First-principles data

| formula | symmetry | functional | result |
|---|---|---|---|
| In3Ga3As5P | No. 8 | MACE-MPA-0 (machine-learned potential) | Voigt–Reuss–Hill shear modulus 24.95 GPa; Young's modulus (Voigt–Reuss–Hill average) 65.13 GPa; highest Gamma-point phonon wavenumber of the calculated cell 298.1 cm^-1; mixing energy relative to InGaAs2 and InGaP2 in the R3m structure 3.386 meV atom⁻¹ |
| LiMg3 | Fm-3m | MEAM (force field) | Voigt–Reuss–Hill shear modulus 14.07 GPa; Young's modulus (Voigt–Reuss–Hill average) 36.45 GPa; mixing enthalpy (reference states: Li and Mg, both in space group Im-3m) -23.89 meV atom⁻¹; Poisson's ratio (Hill) 0.295 |
| ordered Rb0.25K0.75Bi2 | No. 115 | PET-MAD-S 1.6 (machine-learned potential) | Voigt–Reuss–Hill shear modulus 10.30 GPa; Young's modulus (Voigt–Reuss–Hill average) 27.82 GPa; highest Gamma-point phonon wavenumber of the calculated cell 110.6 cm^-1; Poisson's ratio (Hill) 0.351; speed of sound (longitudinal, polycrystalline) 2.502 km s⁻¹; transverse acoustic velocity vT in polycrystalline form 1.200 km s⁻¹ |
| indium gallium aluminum arsenide (InGaAlAs3) | No. 156 | PBEsol | Voigt–Reuss–Hill shear modulus 34.43 GPa; Young's modulus (Voigt–Reuss–Hill average) 87.91 GPa; elastic tensor component C11 117.5 GPa; elastic tensor component C12 42.65 GPa; elastic tensor component C13 35.66 GPa; elastic tensor component C33 127.4 GPa |
| MgZnSi2O6 | No. 8 | MACE-MPA-0 (machine-learned potential) | Voigt–Reuss–Hill shear modulus 50.49 GPa; Young's modulus (Voigt–Reuss–Hill average) 124.3 GPa; highest Gamma-point phonon wavenumber of the calculated cell 975.4 cm^-1 |
| Lu4MgHgS8 | F-43m | SevenNet-l3i5 (machine-learned potential) | Voigt–Reuss–Hill shear modulus 23.83 GPa; Young's modulus (Voigt–Reuss–Hill average) 63.75 GPa; highest Gamma-point phonon wavenumber of the calculated cell 343.2 cm^-1; mixing energy relative to Lu2HgS4 and Lu2MgS4 in the Fd-3m structure 1.294 meV atom⁻¹; Poisson's ratio (Hill) 0.338; speed of sound (longitudinal, polycrystalline) 4.100 km s⁻¹ |
| SnSi5Ge5C | No. 8 | PET-OMat-S (machine-learned potential) | Voigt–Reuss–Hill shear modulus 52.09 GPa; Young's modulus (Voigt–Reuss–Hill average) 127.4 GPa; highest Gamma-point phonon wavenumber of the calculated cell 709.3 cm^-1; mixing energy relative to SnSi5Ge6 and SnSi5C6 in the Cm structure 89.22 meV atom⁻¹; Poisson's ratio (Hill) 0.223; Vickers hardness HV from an empirical formula 7.866 GPa |
| Sn3GeS6Se2 | No. 12 | LDA | Voigt–Reuss–Hill shear modulus 28.41 GPa; Young's modulus (Voigt–Reuss–Hill average) 70.67 GPa; mixing energy relative to Sn2S3Se and Ge2S3Se in the R-3m structure 8.590 meV atom⁻¹; Poisson's ratio (Hill) 0.244; speed of sound (longitudinal, polycrystalline) 4.162 km s⁻¹; transverse acoustic velocity vT in polycrystalline form 2.423 km s⁻¹ |
| Zr3Si3N8 | No. 6 | MACE-MPA-0 (machine-learned potential) | Voigt–Reuss–Hill shear modulus 28.75 GPa; Young's modulus (Voigt–Reuss–Hill average) 80.18 GPa; highest Gamma-point phonon wavenumber of the calculated cell 765.6 cm^-1; Poisson's ratio (Hill) 0.394; speed of sound (longitudinal, polycrystalline) 6.400 km s⁻¹; transverse acoustic velocity vT in polycrystalline form 2.675 km s⁻¹ |
| ordered Ta0.75Nb0.25N | No. 5 | PET-OMAD-S (machine-learned potential) | Voigt–Reuss–Hill shear modulus 195.5 GPa; Young's modulus (Voigt–Reuss–Hill average) 484.4 GPa; highest Gamma-point phonon wavenumber of the calculated cell 554.4 cm^-1; mixing energy relative to NbN and TaN in the I41md structure -4.628 meV atom⁻¹; Poisson's ratio (Hill) 0.239; speed of sound (longitudinal, polycrystalline) 6.506 km s⁻¹ |
| Cd2SO | No. 123 | r2SCAN | Voigt–Reuss–Hill shear modulus 43.56 GPa; Young's modulus (Voigt–Reuss–Hill average) 114.5 GPa; mixing energy relative to CdO and CdS in the Fm-3m structure 198.7 meV atom⁻¹; Poisson's ratio (Hill) 0.314; speed of sound (longitudinal, polycrystalline) 4.876 km s⁻¹; transverse acoustic velocity vT in polycrystalline form 2.539 km s⁻¹ |
| scandium niobium oxide (ScNbO4) | No. 15 | PBE | Voigt–Reuss–Hill shear modulus 48.05 GPa; Young's modulus (Voigt–Reuss–Hill average) 129.9 GPa; highest Gamma-point phonon wavenumber of the calculated cell 783.7 cm^-1; Poisson's ratio (Hill) 0.352; speed of sound (longitudinal, polycrystalline) 6.507 km s⁻¹; transverse acoustic velocity vT in polycrystalline form 3.112 km s⁻¹ |